DFT results

We ran r2SCAN on Mg14CoGa (Amm2) and found that its 3d-projected electron count per Co site in the occupied bands is 7.9, its occupied Co 3d band center relative to the Fermi level is -2.10 eV, its 4s-projected electron count per Ga site in the occupied bands is 1.7, its occupied Ga 4s band center relative to the Fermi level is -6.16 eV, its 4p-projected electron count per Ga site in the occupied bands is 3.6 and its occupied Ga 4p band center relative to the Fermi level is -2.62 eV.
We ran r2SCAN+rVV10 on C17H13NO3 (P-1) and found that its 2p-projected electron count per C site in the occupied bands is 2.7, its DOS-weighted average of E − E_VBM over occupied C 2p states is -5.03 eV, its 1s-projected electron count per H site in the occupied bands is 0.7, its DOS-weighted average of E − E_VBM over occupied H 1s states is -5.64 eV, its 2p-projected electron count per O site in the occupied bands is 4.5 and its DOS-weighted average of E − E_VBM over occupied O 2p states is -3.88 eV.